Calculated properties

With GGA-PBEsol, we obtain for Al4NP3 (space group Cm) a harmonic mean of the directional hole effective masses of 0.366 m_e, a polycrystalline shear modulus in the Voigt-Reuss-Hill approximation of 52.16 GPa, an E_VRH of 133.4 GPa, a highest zone-center phonon frequency of the computed cell of 629.1 cm⁻¹, a Poisson's ratio from the Hill-averaged bulk and shear moduli of 0.279 and a Vickers hardness (empirical model) of 7.877 GPa.

Calculations on LaCo2Sn2B (space group P4/mmm) with OFR2 (remark: doubtful: it includes the strain energy of another functional's geometry) yield a formation energy per atom of -0.34 eV per atom.

With GGA-PBEsol, we obtain for HfZr3Ag8 (space group Immm) a volume per atom of 18.2 Å3/atom.

Calculations on In3Te4 (space group R-3m) (under uniaxial strain of +0.75% in the [1-100] direction) with rev-vdW-DF2 yield a calculated E_gap of 0.00 eV.

With PBEsol+DMFT, we obtain for Mo2Sn3Sb (space group Fmm2) a maximum PM-phase persistent d-shell moment of 0.125 μ_B, a largest unscreened (instantaneous) d-shell local moment of 1.734 μ_B and a mass enhancement m*/m of 1.119.

Calculations on Sr3LaO4 (space group C2/m) with GGA-PBEsol yield a compression modulus of 103 GPa.

With r²SCAN, we obtain for PbSn (space group R-3m) (-3% strain along the [1-100] axis, no transverse cell relaxation) (remark: without LO-TO splitting) a highest Γ-point phonon frequency of 167 cm⁻¹.

With GGA-PBEsol, we obtain for Ru2Ni (space group I4/mmm) an intrinsic resistivity at 300 K of 11.0 μΩ·cm.

With r²SCAN, we obtain for NaGeCl3 (space group R3c) (biaxially strained by +0.75% in the (0001) plane) (remark: without LO-TO splitting) a highest Γ-point phonon frequency of 310 cm⁻¹.

With PBEsol on HSE06 bands + SOC, we obtain for BTe (space group R-3m) (remark: doubtful) a c-axis electron mobility μ_n (300 K) of 190.6 cm² V⁻¹ s⁻¹, a μ_p at 300 K (isotropic average) of 572.4 cm² V⁻¹ s⁻¹ and a μ_h,c (300 K) of 570.5 cm² V⁻¹ s⁻¹.

Calculations on Ti5In (space group P-62m) (-0.5% biaxial strain in the (0001) plane) with HSE yield a volume per atom of 17.6 Å3/atom.

Calculations on SrNi2Si2 (space group I4/mmm) with PET-OMat-S (machine-learned potential) yield a formation energy per atom of -0.56 eV per atom.